Calculated properties

r²SCAN predicts that an O atom (bonded to 2 In and 1 Ga; to 2 In, 1 Ga and 1 Zn without the defect; 3.23 Å from the defect) at an O vacancy with one H 3.4 Å away (charge -1; as H on metal; the missing O was bonded to 2 In, 1 Ga and 1 Zn; the metals nearest to the vacant site are In at 1.5 Å, In at 1.8 Å, In at 2.6 Å, In at 2.8 Å and Ga at 3.4 Å) in a-InGaZnO (In:Ga:Zn = 2:3:1) (remark: not checked against measurements; a learned potential made the glass; metals trap two of the electrons, and in HSE06 such forms are almost never as stable as charge +1; without the cell's charged background, about 0.2 eV higher per unit of positive charge; with the core hole its sign may differ) has an initial-state contribution to the O 1s binding energy shift from the average over O atoms in the defect-free film of -0.09 eV and an initial-state ΔBE(O 1s) vs. the same atom without the defect of -0.10 eV. r²SCAN gives N vacancy near the amorphous Al2O3/amorphous Si3N4 interface (5.2 Å into the amorphous Si3N4 from interface 2, at a site bonded to 3 Si) (remark: one site in one model; the same calculation in HSE06 missed its lab check) an effective U for charge state +1 of 1.94 eV, an effective U for charge state 0 of -0.34 eV and an effective U for charge state -1 of 1.10 eV. r2SCAN on r2SCAN+rVV10 geometries gives a surface Si atom (bonded to 3 O, and to O of the adsorbate; 3.3 Å below the adsorbate-free surface's top heavy atom) beside adsorbed atomic O on amorphous SiO2 with 4.1 F per nm² (coverage 0.69 per nm²) (remark: one small patch, and a learned potential made the glass; the surface is metastable, as it has a lower form; a bond of the surface opens) a Si Bader charge (ground state) of 3.22 e and a Bader charge on Si in the core-hole state, including the charge of the hole of 3.46 e. HSE predicts that an O vacancy with added H near the interface of Al2O3 on In-terminated InP(001) (0.1 Å into the amorphous Al2O3 from interface 1, the upper cation-terminated (001) face of InP against Al2O3) (remark: one site in one model; includes a wider rearrangement of the stack; the passivant doesn't stay bonded at the defect; a nearby site is lower; a lower state of another sort isn't counted; not checked against measurements) has a binding energy of H relative to an interstitial H 4.4 Å into the amorphous Al2O3, EF at the InP midgap (positive = bound) of -0.05 eV. HSE gives the Na–H complex (Na_Cu–H_i) in cuprite (copper(I) oxide) (in its lowest form at each charge) (remark: energies and stresses disagree on it; not checked against measurements) a pressure coefficient of ε(+1/0) − EV of -9 meV/GPa and a pressure coefficient of EC − ε(+1/0) of 32 meV/GPa. RPBE on rescaled r2SCAN geometries predicts that a freestanding (110) thin film (t = 1.32 nm) of tetragonal Os2Al3 (#139) (6 atomic layers, 300 K, current along [1-1-1]) (remark: not checked against measurements) has a ballistic-limit G/W of 7.44 G₀/nm, a conductance per unit cross-section in the ballistic limit of 0.432 ×10¹⁵ S/m², a ballistic G/A as a fraction of the bulk value of 1.44 and a relative conductivity σ/σ_bulk (constant-τ approximation, same τ for both) of 1.05. GGA-PBEsol predicts that the band of the skeletal bend at C bonded to O and Ru (mixed with the skeletal bend at Ru bonded to six C and O; the lower in wavenumber of 2 such; one mode per cell) at the reacting site after the step Ru(chd)(CO)3 → Ru(chd)(CO)2* + CO (chd = 1,3-cyclohexadiene) on hydroxylated α-Al2O3(0001) (15.3 bridging OH/nm²) (1.4 nm² cell) (remark: not checked against measurements; the product may have lower forms; less sure, as it couples to atoms that were held) has an IR intensity per cell with the field normal to the surface of 0.6 km/mol. r²SCAN gives Al on Hf's site next to Al on Hf's site in monoclinic HfO2 (P21/c) (net spin 0 μB at charge 0 and 1 μB at charge -1, in a metastable form at charge -1) (remark: one charge is never the lowest (negative U); the host also self-traps holes; from an extrapolated curve; such barriers missed their lab check, and real ones can be far lower) a Marcus activation energy for hole capture by the defect in charge state -1 of 0.23 eV. PBEsol ΔSCF on r2SCAN+rVV10 geometries gives a C atom (in C6H16NSi; bonded to H, N and 2 C; one of 2 alike) of reacted SiH3(NiPr2) (split into C6H16ClNSi (with Cl from the slab, with no bond to the surface) and H (on Ge)) on Si0.5Ge0.5(100)-(2×1), with one Cl on each dimer atom (coverage 0.82 per nm²) (remark: its lab check passed, but had no case like this; one random arrangement of the alloy; other products may be lower) a C 1s core-level binding energy (CLBE, from the surface's pre-adsorption vacuum level, aligned to one measured peak) of 291.00 eV. DD-PBE0 on r2SCAN geometries predicts that interstitially incorporated Rh in amorphous GeSe (charge -1, Fermi level at mid-gap, mean over cells' lowest sites) (remark: not checked against measurements; a learned potential made the glass; charge or spin leaves the guest in some cells) has a solution energy relative to an isolated Rh atom of -5.91 eV. LAK on r2SCAN geometries predicts that an In atom (neighbours O at 2.05, 2.07 and 2.18 Å; H at 1.86 and 1.88 Å; nearest metal In at 3.27 Å; 1.78 Å from the defect) at an O vacancy holding two H (charge 0; as two H on metals; the missing O was bonded to 3 In; nearest metals In at 1.8 Å, In at 2.2 Å, In at 2.3 Å, In at 3.1 Å and In at 3.3 Å) in a-InZnO (In:Zn = 5:1) (remark: such values missed their lab check, which had only other elements; a learned potential made the glass; includes a lasting rearrangement of the glass) has a QCC C_Q for In-115 of 185 MHz and a ηQ of 0.18. B3LYP-D4/C-PCM gives the fourth transition state in the aqueous cleavage of the Ti-N bond of Ti(OH)3-NHTi(OH)3 (a cluster model of the oxidised surface of a nitride of Ti) by HO2⁻ (keeping its O-O bond) (3 further explicit waters, etchant at 1 mol/L, a path on which the metal first binds the new group; at this point: Ti-N breaks) a Ti–N distance to the leaving group of 2.980 Å and a modulus of the imaginary frequency ωi of 85 cm^-1. transition-state theory on HSE06-D3(BJ)//r2SCAN+rVV10 gives the reaction Bi (adatom) + Si (top layer) → Bi (top layer) + Si (adatom) (an adatom's exchange into the top layer) on clean Si(001)-2×1 at an in-plane strain of −3.0% (2.22 nm² cell) (remark: not checked against measurements) a base-10 logarithm of the barrier-crossing rate constant in s⁻¹ at 400 °C of 5.0, a base-10 logarithm of the barrier-crossing rate constant in s⁻¹ at 600 °C of 6.9, a base-10 logarithm of the barrier-crossing rate constant in s⁻¹ at 800 °C of 8.1 and a base-10 logarithm of the barrier-crossing rate constant in s⁻¹ at 1000 °C of 8.9. r2SCAN+rVV10 gives the reaction Ge-Ge + H2O → Ge-OH + H-Ge of one molecule with one Ge-Ge bond in a-GeSe (at one 2.5 Å bond picked as typical, with the attacked Ge bonded to 2 Se and 2 Ge, and the leaving Ge to 2 Se and 2 Ge at angles of 92°, 99° and 144° to the bond, in the product) (remark: a learned potential made the glass) a Bader charge on Ge at the site of attack of 1.03 e, a Bader charge of the leaving germanium of 0.92 e, a Bader charge q of the O from the incoming molecule of -1.27 e and a partial charge (Bader) on the transferred H of -0.30 e. r2SCAN with a full core hole predicts that an O atom (neighbours Ga at 1.84 Å (which has 4 O), Zn at 1.93 Å (4 O), In at 2.15 Å (5 O)) in a-InGaZnO (In:Ga:Zn = 1:3:2) (defect-free, quenched sample 6, 1 eV broadening, energy scale calibrated to ZnO's measured peak) (remark: such values missed their lab check; a learned potential made the glass) has an oxygen K-edge XAS onset (0.25 Mb cross-section threshold) of 531.84 eV, a center of gravity of the O K-edge absorption from 528 to 548 eV of 538.48 eV, an energy of the 1st of 3 peaks in the oxygen K-edge X-ray absorption spectrum of 533.9 eV, an O K-edge absorption peak energy (2nd of 3 peaks) of 541.0 eV and an E_peak (O K-edge absorption, peak 3 of 3) of 545.7 eV. r²SCAN gives H diffusion within the Σ5 symmetric tilt grain boundary with (310) boundary plane and [001] tilt axis in fcc Cu (remark: this method missed its lab check) an energy of substitutional H relative to the lowest-energy H configuration there of 0.56 eV and an excess energy of H on an interstitial site over the most favorable H configuration there of 0.00 eV.